Calculated properties

W3Pd2 (I4/mmm) by PBEsol+SOC → electronic density of states near the Fermi level (within about 0.2 eV) 0.766 states/eV per atom
TaAg6Sb (P4/mmm) by TM → electronic density of states near the Fermi level (within about 0.2 eV) 0.720 states/eV per atom
LaPd2Al2 (P4/nmm) by MS0 → electronic density of states near the Fermi level (within about 0.2 eV) 0.692 states/eV per atom
Au3Cu (I4/mmm) by r2SCAN+SOC → electronic density of states near the Fermi level (within about 0.2 eV) 0.263 states/eV per atom, average band velocity magnitude at EF 11.48 10⁵ m/s
CrB-type VB, [010] axis strained uniaxially by -4.5% by optB88-vdW → electronic density of states near the Fermi level (within about 0.2 eV) 0.295 states/eV per atom, average band velocity magnitude at EF 3.616 10⁵ m/s
TaRh2Al (P4/mmm), [110] axis strained uniaxially by -1% by HSE → electronic density of states near the Fermi level (within about 0.2 eV) 0.366 states/eV per atom, average band velocity magnitude at EF 7.963 10⁵ m/s, E(ε) − E(0) 1.240 meV atom⁻¹, longitudinal stress in uniaxial tension (+) or compression (−) -2.773 GPa
La2P (I4/mmm), (001)-plane biaxial strain: -1.5% by DFT-LDA → electronic density of states near the Fermi level (within about 0.2 eV) 1.149 states/eV per atom, E(ε) − E(0) 5.152 meV atom⁻¹, avg. in-plane stress (+ = tension) -2.199 GPa
Hf2CoNi3Si4 (Cm), [001], [010] shear strain component = +0.75% by DFT-LDA → electronic density of states near the Fermi level (within about 0.2 eV) 0.688 states/eV per atom
1T-TiTe2 (P-3m1), (11-20)-plane biaxial strain: -2% by rVV10 → electronic density of states near the Fermi level (within about 0.2 eV) 0.517 states/eV per atom, average band velocity magnitude at EF 3.823 10⁵ m/s, E(ε) − E(0) 5.646 meV atom⁻¹, avg. in-plane stress (+ = tension) -1.579 GPa
Mn2Au3Al (P4mm) by DFT-LDA → electronic density of states near the Fermi level (within about 0.2 eV) 0.717 states/eV per atom, spin polarisation near the Fermi level -53.94 %, largest local spin magnetic moment μ_spin 3.738 μ_B
NaAuSe2 (C2/m) by DFT-LDA → electronic density of states near the Fermi level (within about 0.2 eV) 0.137 states/eV per atom
Hf4N3 (R-3m), +3% biaxial strain in (0001), no Poisson relaxation by TM → electronic density of states near the Fermi level (within about 0.2 eV) 0.346 states/eV per atom
CrCo7 (P4/mmm) by TASK → electronic density of states near the Fermi level (within about 0.2 eV) 0.976 states/eV per atom, spin polarisation near the Fermi level -19.45 %, largest local spin magnetic moment μ_spin 2.572 μ_B
Ag2Se3 (Immm) by rev-vdW-DF2 → electronic density of states near the Fermi level (within about 0.2 eV) 0.388 states/eV per atom
Lu3InC (Pm-3m), +1.6% biaxial strain in (110), no Poisson relaxation by GGA-PBEsol → electronic density of states near the Fermi level (within about 0.2 eV) 0.139 states/eV per atom, E(ε) − E(0) 7.275 meV atom⁻¹, avg. in-plane stress (+ = tension) 3.537 GPa
VNbC2 (P-6m2), under 5 GPa by WC → electronic density of states near the Fermi level (within about 0.2 eV) 0.532 states/eV per atom, average band velocity magnitude at EF 3.783 10⁵ m/s
Ga6In2N (Fm-3m) by TM (remark: doubtful) → electronic density of states near the Fermi level (within about 0.2 eV) 0.352 states/eV per atom
ZrCrPt6 (P4/mmm) by GGA-PBEsol → electronic density of states near the Fermi level (within about 0.2 eV) 0.990 states/eV per atom, spin polarisation near the Fermi level 55.59 %, largest local spin magnetic moment μ_spin 2.914 μ_B, MAE density (easy axis if positive) 0.289 MJ/m³, orbital magnetic moment μL of the most magnetic species 0.130 μ_B
AuSnBi (F-43m) by HSE → electronic density of states near the Fermi level (within about 0.2 eV) 0.244 states/eV per atom, average band velocity magnitude at EF 7.800 10⁵ m/s
ZrBi2Sb (Cmc21) by r²SCAN → electronic density of states near the Fermi level (within about 0.2 eV) 0.433 states/eV per atom, Voigt–Reuss–Hill shear modulus 37.70 GPa, Young's modulus (Voigt–Reuss–Hill average) 95.62 GPa, Hill-averaged Poisson ratio 0.268, polycrystalline longitudinal sound velocity 3.511 km s⁻¹, transverse acoustic velocity vT in polycrystalline form 1.976 km s⁻¹
Sc4GeTe3 (Pm-3m), +2% biaxial strain in the (001) plane by MS-B86bl → electronic density of states near the Fermi level (within about 0.2 eV) 0.463 states/eV per atom, E(ε) − E(0) 7.803 meV atom⁻¹, avg. in-plane stress (+ = tension) 2.900 GPa
FeNiSe2 (Pnnm) by r2SCAN+SOC (remark: doubtful) → electronic density of states near the Fermi level (within about 0.2 eV) 0.643 states/eV per atom, largest local spin magnetic moment μ_spin 2.667 μ_B, maximum magnitude of the site-projected orbital moment 0.070 μ_B
Ta5RuGe2 (P-4m2) by OFR2 → electronic density of states near the Fermi level (within about 0.2 eV) 0.428 states/eV per atom
Mn2Pd3Ni (C2/m) by AM05 → electronic density of states near the Fermi level (within about 0.2 eV) 0.685 states/eV per atom, spin polarisation near the Fermi level -31.46 %, largest local spin magnetic moment μ_spin 3.945 μ_B